Computed values

We ran DFT (PBE) on SiGe (R3m) and found that its hole mass (harmonic mean over directions) is 0.156 m_e.